When Na4PuSb3Te8 (R-3m) is calculated with r²SCAN+rVV10, the total magnetic moment per atom is 0.0 Bohr magnetons per atom. When CuZrF₆ (copper(II) hexafluorozirconate) (C2/m, No. 12) is calculated with DFT (r2SCAN), the total magnetic moment per atom is 0.0 Bohr magnetons per atom. When PaNp₅S₆ (C2/m, No. 12) is calculated with DFT (r2SCAN), the total magnetic moment per atom is 0.0 Bohr magnetons per atom. When TlGdOSe (P4/nmm, No. 129) is calculated with r²SCAN+rVV10, the total magnetic moment per atom is 0.0 Bohr magnetons per atom. We ran DFT (r2SCAN) on Mg2Ru5SnSi2 (P4/mbm) and found that its total magnetic moment per atom is 0.1 Bohr magnetons per atom. When Fe₅Zn₃ (Cmmm, No. 65) is calculated with DFT (r2SCAN), the total magnetic moment per atom is 1.6 Bohr magnetons per atom. When GdY2Cu3In3 (Amm2) is calculated with DFT (r2SCAN), the total magnetic moment per atom is 0.0 Bohr magnetons per atom. We ran DFT (r2SCAN) on Li3CrU2S6 (P-1) and found that its total magnetic moment per atom is 0.8 Bohr magnetons per atom. We ran r²SCAN+rVV10 on Nb3WS8 (R3m) and found that its total magnetic moment per atom is 0.2 Bohr magnetons per atom. We ran DFT (r2SCAN) on Sc₂ZrFe₄Si₄ (Immm, No. 71) and found that its total magnetic moment per atom is 0.0 Bohr magnetons per atom. When MgPu₂Br₆ (C2/m, No. 12) is calculated with r²SCAN+rVV10, the total magnetic moment per atom is 1.3 Bohr magnetons per atom. We ran DFT (r2SCAN) on CsNp(SO₄)₂ (P2₁/c, No. 14) and found that its total magnetic moment per atom is 0.3 Bohr magnetons per atom. We ran r²SCAN+rVV10 on Rb₂Ag₂PaTe₄ (C2/m, No. 12) and found that its total magnetic moment per atom is 0.0 Bohr magnetons per atom. We ran r²SCAN+U on Pb₂CeCrO₆ (P2₁/c, No. 14) and found that its total magnetic moment per atom is 0.2 Bohr magnetons per atom. When Ca2NiFeN2 (Pmmm) is calculated with DFT (r2SCAN), the total magnetic moment per atom is 0.0 Bohr magnetons per atom. When Y₁₃Sc₃ (Amm2, No. 38) is calculated with DFT (r2SCAN), the total magnetic moment per atom is 0.7 Bohr magnetons per atom.